First-principles data

crystal	symmetry	theory	absolute difference between majority- and minority-spin VBM energies [eV]	fully spin-polarised energy range at the bottom of the conduction band [eV]
Tl4Ce3NpS8	R-3m	r2SCAN+rVV10	0.43	0.23
Cs2Pu2HfSe6	C2/m	r2SCAN+rVV10	1.26	0.60
KV6O11	P21	r2SCAN+U	2.19	0.78
Ni2MnSnO6	R3, rhombohedral	r2SCAN+U	0.10	0.98
Cs3Li2CeBr8	P-3m1, trigonal	r2SCAN+U	0.22	0.86
CsUCl4	C2/c, monoclinic	r2SCAN+U	2.26	1.08
MnFeI4	P-42c, tetragonal	r2SCAN+U+rVV10	0.40	0.68
NaAg2CrCl6	P21/c, monoclinic	r2SCAN+U	0.01	1.24
Cs2WBrF6	C2/m	r2SCAN+U	0.14	0.48
RbAgRhF6	P312, trigonal	r2SCAN meta-GGA	0.25	2.45
Cu3RhF9	Cc	r2SCAN+U	0.03	0.10
C30H26MnN4O4S2	P-1	r2SCAN+rVV10	0.77	0.02
LiBaCrF6	P21/c, monoclinic	r2SCAN+U	2.22	0.84
Ba2CaBi2CuF14	C2/c, monoclinic	r2SCAN+U	0.03	2.65
CsHfCl14	P1, triclinic	r2SCAN+rVV10	0.01	2.29
C6H8CuN10O2	P21/c, monoclinic	r2SCAN+rVV10	0.20	2.05
Gd3Sb5O12	I-43m, cubic	r2SCAN meta-GGA	0.01	0.01
NaScPuBr6	P-31c, trigonal	r2SCAN+U	3.35	0.38
BaMg30CoO32	P4/mmm, tetragonal	r2SCAN+U	0.50	0.62
Cs4USe4	I-42m, tetragonal	r2SCAN+rVV10	0.68	0.92
MnInF6	P-1, triclinic	r2SCAN+U	2.15	2.03
Li3NiCo2O6	C2/m, monoclinic	r2SCAN+U	0.28	1.82
Cu2NiF8	P21/c, monoclinic	r2SCAN+U	0.02	0.23
Yb2Zn(SO4)2(TeO3)2	P-1, triclinic	r2SCAN meta-GGA	0.04	3.78
AgSn4(PO4)6	P-1, triclinic	r2SCAN meta-GGA	0.08	4.02
Cu2Mn3Ti(PO4)6	P1, triclinic	r2SCAN+U	0.13	0.10
La3CrS6	Pnnm, orthorhombic	r2SCAN meta-GGA	0.05	0.27
CsInNpBr6	P312	r2SCAN+U	0.07	0.84
KCeGeSe4	P21, monoclinic	r2SCAN+rVV10	0.96	0.18
CrPO4·H2O	C2/c, monoclinic	r2SCAN+U	0.95	1.04
LaFe2SnO6	P1	r2SCAN+U	1.06	0.71
KDyVCl6	P-31c, trigonal	r2SCAN+U+rVV10	2.42	0.04